Calculated properties

revTPSS gives rhombohedral lanthanum yttrium lutetium oxide La6YLuO12 [R-3] (remark: doubtful: it includes the strain energy of another functional's geometry) an enthalpy of mixing ΔH_mix from the R-3 end members La3YO6 and La3LuO6 of 5.587 meV/atom.